Calculated properties

compound & space group & case & functional & total magnetic moment per atom [μB per atom] \\
\hline
ZrNbMn₂ (110) surface & P4/mmm & 4.3 Å film & PBEsol+SOC & 0.72 \\
CoAlGe & P4/nmm & - & r2SCAN & 0.20 \\